First-principles data

With G0W0 with the Bethe-Salpeter equation (from r²SCAN), we obtain for RbBaNbO$_4$ in P2$_1$2$_1$2$_1$, orthorhombic a calculated optical gap by G0W0 and the Bethe-Salpeter equation of 5.76 eV, an energy of the lowest direct exciton by G0W0 and the Bethe-Salpeter equation of 5.76 eV and a calculated binding energy of the exciton that the optical gap counts of 0.92 eV.
With G0W0 with the Bethe-Salpeter equation (from r²SCAN), we obtain for Zn$_4$B$_6$O$_{13}$ in I-43m, cubic (remark: estimated for the indirect exciton, with the direct one at 6.00 eV) a calculated optical gap by G0W0 and the Bethe-Salpeter equation of 5.81 eV. In the lab, Zn4B6O13 (I-43m) shows a band gap of 5.8 eV.
With G0W0 with the Bethe-Salpeter equation (from r²SCAN), we obtain for CsMg(BF$_4$)$_3$ in R-3, rhombohedral a calculated optical gap by G0W0 and the Bethe-Salpeter equation of 11.91 eV, an energy of the lowest direct exciton by G0W0 and the Bethe-Salpeter equation of 11.91 eV and a calculated binding energy of the exciton that the optical gap counts of 1.76 eV.
Calculations on beta-BaB$_2$O$_4$ with G0W0 with the Bethe-Salpeter equation (from r²SCAN) yield a calculated optical gap by G0W0 and the Bethe-Salpeter equation of 6.96 eV, an energy of the lowest direct exciton by G0W0 and the Bethe-Salpeter equation of 7.05 eV and a calculated binding energy of the exciton that the optical gap counts of 0.92 eV. Measurements on it find a band gap of 6.43 eV (β, single crystal, 298 K, direct).